Computed values

Q: What does binary-encounter-Bethe (BEB) theory on G0W0 levels//ωB97X-D3(BJ) give for gaseous MnMe(CO)3 (name: tricarbonyl(methyl)manganese) (remark: not checked against measurements; a ground state's spin is unsure)?
A: The total electron-impact ionization cross section at 10 eV is 0.340 Å², the total electron-impact ionization cross section at 12 eV is 0.957 Å², the total electron-impact ionization cross section at 15 eV is 1.98 Å², the total electron-impact ionization cross section at 20 eV is 4.95 Å², the total electron-impact ionization cross section at 30 eV is 10.0 Å² and the total electron-impact ionization cross section at 50 eV is 14.6 Å².

Task: estimate the r²SCAN result for a monolayer of SnTe isostructural with SnS (at +2% strain along the zigzag axis with the other axis held, in a form with the cell's two metals shifted opposite ways, on the polar form's lattice) (remark: not checked against measurements).
Answer: energy relative to the polar phase 46.86 meV per 4-atom cell

Task: estimate the PBEsol on HSE06 geometries result for a Ca substitutional on Al complexed with a Ca substitutional on Al (CaAl–CaAl) in α-alumina (R3̄c, #167) (charge -1, spin 1/2, about C1 symmetry, nucleus: Ca with 6 O at 2.08 to 2.34 Å, part of the defect, 2.12 Å from the atom with the most spin).
Answer: ⁴³Ca nuclear quadrupole coupling constant -4.78 MHz and net spin within the atom's Voronoi cell 0.018 electrons

Task: estimate the rev-vdW-DF2 result for the reaction SiI* → I* + Si* on Si/Ti-terminated Ti5Si3(0001) (remark: the program warned about an electronic state; the saddle is mainly another motion than the bond's breaking).
Answer: length of the breaking Si-I bond in the transition state 2.84 Å, imaginary frequency of the transition state (magnitude, rigid slab) 59 cm-1, q_ads(TS), net Bader charge -0.63 e and ZPVE correction to the forward barrier height -0.01 eV

Task: estimate the RPBE + transition-state theory with a kT/h prefactor result for a Ge-centred dangling bond with Si₂Ge back-bonds near the SiO₂/Si₀.₂₅Ge₀.₇₅(001) interface with Si₀.₂₅Ge₀.₇₅ at its own relaxed lattice constant (1.4 Å into the Si0.25Ge0.75 from interface 1, total charge 0, reaction: Ge• + NH3 → Ge-NH2 + H) (remark: one path at one site in one model; the released atom ends up bonded, not free; an end point may not be fully relaxed; the products have a lower arrangement; not checked against measurements).
Answer: log10 of the reverse-reaction rate per second with zero-point vibrational energy correction, 125 °C 7.1 and log10 of the reverse-reaction rate per second with zero-point vibrational energy correction, 400 °C 9.7

Task: estimate the ωB97M-V/SMD//B3LYP-D4 result for the aqueous cleavage of the Si-Ge bond of SiF3-Ge(GeH3)3 (a cluster model of SiGe) by water (3 further explicit waters, in pure water, associative path) (remark: this method missed its lab check; ωB97M-V's barriers for Ge and SiGe are far above those from measured etch rates).
Answer: Gibbs free energy barrier at 25 °C (largest rise from the reactants or any preceding minimum) 75.2 kJ/mol and log10 of the reaction rate per bond in 1/s from the Eyring equation for pure water at 25 °C -0.4

Q: What does r²SCAN give for a Sc substitutional on Zr complexed with a Hf substitutional on Zr (ScZr–HfZr) in baddeleyite (zirconia) (charge state -1) (remark: such values missed their lab check)?
A: The initial-state O 1s ΔBE referenced to the defect-free host (1 atom, distance to defect center 1.4 Å, algebraic minimum over 2 nonequivalent sites at that distance) is -0.41 eV, the initial-state ΔEB(O 1s) w.r.t. perfect crystal (one atom at r = 1.4 Å from defect center, higher-valued of 2 site types at this r) is -0.32 eV, the initial-state O 1s ΔBE referenced to the defect-free host (1 atom, distance to defect center 2.4 Å, algebraic minimum over 2 nonequivalent sites at that distance) is -0.34 eV, the initial-state ΔEB(O 1s) w.r.t. perfect crystal (one atom at r = 2.4 Å from defect center, higher-valued of 2 site types at this r) is -0.19 eV, the initial-state O 1s ΔBE referenced to the defect-free host (1 atom, distance to defect center 2.9 Å, algebraic minimum over 2 nonequivalent sites at that distance) is -0.39 eV and the initial-state ΔEB(O 1s) w.r.t. perfect crystal (one atom at r = 2.9 Å from defect center, higher-valued of 2 site types at this r) is -0.17 eV.

Task: estimate the PBEsol result for the band of the Si-N stretch of NH2 bonded to Si (mixed with the motion of the slab's own bonds; 4 modes per cell) at the reacting site before the step N-H* + SiMe3(NMe2) → N-SiMe2(NMe2)* + CH4 on β-Si₃N₄(0001) (NH₂: 6.0 nm⁻², NH: 6.0 nm⁻²) (lateral cell size 1.5 nm²) (remark: not checked against measurements; rough, from few k-points).
Answer: integrated IR absorption intensity per cell, summed over both in-plane polarisations 330 km/mol

Q: What does r2SCAN + SOC give for MoCo2B4 (Immm) (remark: not checked against measurements)?
A: The electron-phonon interaction constant lambda is 0.182, the transport electron-phonon coupling constant λtr along a is 0.172, the transport electron-phonon coupling constant λtr along b is 0.213, the c-axis transport electron–phonon coupling constant is 0.180 and the ωln (log-averaged phonon frequency) is 35.1 meV.

Q: What does RPBE on rescaled r2SCAN geometries give for a free-standing 3.92 nm thick (0001) film of Ta2N (P-3m1) (24 atomic layers, both faces Ta-terminated and cut 1.26 Å above the next N layer, 300 K, current along [1-100]) (remark: not checked against measurements)?
A: The Sharvin conductance per width GSh/W at a Fermi-level offset of -0.2 eV is 28.7 G₀/nm, the Sharvin conductance per width GSh/W at a Fermi-level offset of -0.1 eV is 24.8 G₀/nm, the Sharvin conductance per width GSh/W at a Fermi-level offset of +0.1 eV is 28.7 G₀/nm and the Sharvin conductance per width GSh/W at a Fermi-level offset of +0.2 eV is 29.2 G₀/nm.

Q: What does LAK on r2SCAN geometries give for an In atom (bonded to 5 O; 3.87 Å from the defect) at an O vacancy holding two H (charge 0; as two H on metals; the missing O was bonded to 4 In; nearest metals In at 2.1 Å, In at 2.2 Å, In at 2.3 Å, In at 2.4 Å and Ga at 3.2 Å) in amorphous phase of In-Ga-Zn-O with 4:1:1 cation stoichiometry (remark: such values missed their lab check, which had only other elements; a learned potential made the glass)?
A: The quadrupole coupling constant C_Q of ¹¹⁵In is -191 MHz.

Task: estimate the r2SCAN on HSE06 geometries result for a vanadium substitutional on Si complexed with a Cl substitutional on C in 4H-silicon carbide (4H polytype, charge +1, spin 3/2, on the quasi-cubic site of C and the quasi-cubic site of Si, about Cs symmetry, nucleus: Si with 4 C at 1.85 to 1.93 Å, 2.7 Å from the atom with the most spin, mean of 2 alike) (remark: the isotropic part lacks core polarization).
Answer: ²⁹Si a_iso -12.6 MHz and ²⁹Si anisotropic hyperfine parameter b (with A∥ = a + 2b) -0.58 MHz

Q: What does r2SCAN ΔSCF on r2SCAN+rVV10 geometries give for an O atom (bonded to 6 Ti of the surface) of reacted Mo(CO)6 (split into C4MoO4 (on Ti), C (on Ti), O (on Ti) and CO (on Ti)) on bare Ti(0001) (coverage 0.84 per nm²) (remark: its lab check passed, but had no case like this; other products may be lower)?
A: The O 1s core-level binding energy relative to EF (calibrated against one experimental peak) is 531.83 eV.

Q: What does rev-vdW-DF2 give for SiH₃CH₃* splitting into CH₃* and SiH₃* on the (111) facet of C54-TiSi₂, Si-terminated, with 8.8 Br per nm² preadsorbed (simulation cell of 1.36 nm² in the surface plane) (remark: this method missed its lab check on clean surfaces' barriers; the layer has a lower arrangement that the search missed; the surface itself rearranges; the search may have missed a lower arrangement of the layer; may include a further rebuilding of the surface; the layer is metastable; only an estimate, as no saddle converged)?
A: The ETS − E(gas-phase reactant) is 1.87 eV.

Task: estimate the r2SCAN-D4/SMD//B3LYP-D4 with no outer waters and a literature proton hydration energy result for [TiF₃(OH)₂]⁻ + e⁻ ⇌ [TiF₃(OH)₂]²⁻ (aq) (remark: the same calculation in ωB97M-V/SMD missed its lab check; the method's mean absolute error on like measurements is 0.26 V).
Answer: E°_red (vs. SHE) -2.01 V

Task: estimate the RPBE//r2SCAN+rVV10 result for the reaction O-H* + O-SiH2(NEt2)* → (O)2SiH2* + HNEt2 (later ligand exchange; following O-H* + SiH2(NEt2)2 → O-SiH2(NEt2)* + HNEt2; the grafted Si is bonded to one O of the surface) on α-cristobalite SiO₂(101) slab with 4.9 single Si–OH groups per square nanometer of surface (periodic cell with a 1.63 nm² cross section) (remark: not checked against measurements).
Answer: energy of reaction including desorption of the gaseous product -0.48 eV, reaction energy with the products still adsorbed -0.05 eV and volatile by-product desorption energy -0.42 eV